Ba3Lu2In2O9 in R32 by r2SCAN meta-GGA => electronic contribution to the dielectric constant from r2SCAN 4.20
Ag3CuS2 in I41/a by r2SCAN meta-GGA => electronic contribution to the dielectric constant from r2SCAN 8.74
wurtzite-stannite Cu2CdGeS4 in Pmn21 by r2SCAN meta-GGA => electronic contribution to the dielectric constant from r2SCAN 7.79
ZnGa4As4S in R3m by r2SCAN meta-GGA => electronic contribution to the dielectric constant from r2SCAN 9.98
Sr14Nb6O29 in P1 by r2SCAN meta-GGA => electronic contribution to the dielectric constant from r2SCAN 3.72
chalcopyrite CuGaTe2 in I-42d by r2SCAN meta-GGA => electronic contribution to the dielectric constant from r2SCAN 11.69 [experiment: electronic permittivity = 8 (298 K, from refractive index squared)]
Zn3InAlO6 in R3m by r2SCAN meta-GGA => electronic contribution to the dielectric constant from r2SCAN 3.86
Ag2In2SeS3 in C2 by r2SCAN meta-GGA => electronic contribution to the dielectric constant from r2SCAN 7.01